First-principles data

| formula | system | theory | remark | result |
|---|---|---|---|---|
| CH<sub>3</sub>CH(CH<sub>3</sub>)OH* dissociation to CH<sub>3</sub>CH(CH<sub>2</sub>)OH* + H* on CO/Ir(111) with 7.8 CO species/nm² | slab cell with a surface area of 1.03 nm² | harmonic transition-state theory on RPBE//rev-vdW-DF2 | the layer rearranges into a higher form than its reference, and a lower one may exist; may be too fast, as any rise to the separated fragments isn't counted; the reactant is unbound in this method, so this means little | lg(k<sub>fwd</sub>/s⁻¹) at 200 °C -1.4; lg(k<sub>fwd</sub>/s⁻¹) at 300 °C 1.0; lg(k<sub>fwd</sub>/s⁻¹) at 400 °C 2.7 |
| Langmuir–Hinshelwood step cyclo[CCH(O)CH<sub>2</sub>CH<sub>2</sub>CHCHCH<sub>2</sub>CH<sub>2</sub>](a) + O(a) → cyclo[CCH(O)CH<sub>2</sub>CH<sub>2</sub>CCHCH<sub>2</sub>CH<sub>2</sub>](a) + OH(a) over Rh(100) | - | harmonic transition-state theory on RPBE//rev-vdW-DF2 | - | log10 of the forward rate coefficient in s⁻¹ per surface site at 200 °C, for unit coverages of the reactants 1.1; log10 of the forward rate coefficient in s⁻¹ per surface site at 300 °C, for unit coverages of the reactants 3.1; log10 of the forward rate coefficient in s⁻¹ per surface site at 400 °C, for unit coverages of the reactants 4.6; lg(k<sub>rev</sub>/s⁻¹) at 300 °C, site-normalised, unit coverages 0.6 |
| reaction RuO(PhEt)* → Ru(PhEt)* + O* on Ru(10-11) | PhEt: ethylbenzene | harmonic transition-state theory on r2SCAN+rVV10//rev-vdW-DF2 | the same calculation in rev-vdW-DF2 missed its lab check on barriers; an adsorbate's ring lies on the surface, and has nearly left its metal | lg(k<sub>fwd</sub>/s⁻¹) at 200 °C 7.9; lg(k<sub>fwd</sub>/s⁻¹) at 300 °C 8.9; lg(k<sub>fwd</sub>/s⁻¹) at 400 °C 9.6 |
| loss of one H atom from adsorbed CH<sub>3</sub>CH(CH<sub>3</sub>)OH to the Mo(110) surface, leaving CH<sub>3</sub>CH(CH<sub>2</sub>)OH* and H*, at a bromine precoverage of 5.3 atoms per nm² | slab cell with a surface area of 1.12 nm² | harmonic transition-state theory on optB88-vdW//rev-vdW-DF2 | the same calculation in rev-vdW-DF2 missed its lab check on clean surfaces' barriers; the layer rearranges into a higher form than its reference, and a lower one may exist; may be too fast, as any rise to the separated fragments isn't counted | lg(k<sub>fwd</sub>/s⁻¹) at 200 °C 3.4; lg(k<sub>fwd</sub>/s⁻¹) at 300 °C 5.0; lg(k<sub>fwd</sub>/s⁻¹) at 400 °C 6.2 |